First-principles data

1. Cs₃RbTl₂Cl₁₀ (Pmm2): DFT-PBEsol (remark: doubtful: the cell and its end members may not have kept one structure) energy of mixing from Cs2TlCl5 and Rb2TlCl5 in the I4mm structure 0.514 meV/atom